Calculated properties

According to PBEsol, silver chloride (AgCl) (P6_3mc, #186) has a lowest zone-center optical phonon frequency (negative if imaginary) of 14.42 1/cm.

According to HSE06@PBE, hafnium zirconium oxide (HfZrO4) (Cmmm, #65) has a calculated electronic band gap of 5.6 eV.